Computed values

crystal & symmetry & system & theory & remark & surface energy [J/m2] & lab value \\
\hline
CuSn4 & Ccce & (010) surface, 18.1 Å film & PBE+D3(BJ) & doubtful: it includes the strain energy of another functional's geometry & 0.6 & - \\
Zn3CaO4(010) slab & Amm2, orthorhombic & 3.9-Å-thick slab & WC & doubtful: the cells may differ in a second way, such as a distortion that only some of them made, so their differences needn't come from the stated change & 2.7 & - \\
V2Ti2CN(100) slab & C2/m, monoclinic & 6.8-Å-thick slab & DFT (PBEsol) & - & 2.7 & - \\
Sc2O3(11-20) slab & P-3m1, trigonal & 10.1-Å-thick slab & r2SCAN meta-GGA & - & 1.7 & - \\
Y2Sc3N5 & C2/m & (100) surface, 4.7 Å film & DFT (PBEsol) & - & 3.1 & - \\
cooperite (PtS) & - & (101) face, 9.0-Å-thick slab & PET-OMat-S (machine-learned potential) & - & 0.8 & - \\
FeSi-type RuSi & P213 & (001) surface, 7.1 Å film & PET-MAD-S 1.6 (machine-learned potential) & - & 2.3 & - \\
ZrLa2BaO6(001) slab & P2_1/c, monoclinic & 9.0-Å-thick slab & DFT (PBEsol) & - & 0.8 & - \\
RhCoAl2 & P4/mmm & (110) surface, 6.2 Å film & DFT (PBE) & - & 2.0 & - \\
W(111) slab & - & 12.9-Å-thick slab & DFT-LDA & - & 4.0 & W (Im-3m): mean surface energy = 2.9 J/m² (crystal-vapor) \\
AlP(0001) slab & R-3m, rhombohedral & 6.6-Å-thick slab & revTPSS & - & 0.7 & - \\
ScAlN2 & Cm & (010) surface, 10.2 Å film & PET-OMat-S (machine-learned potential) & - & 1.6 & - \\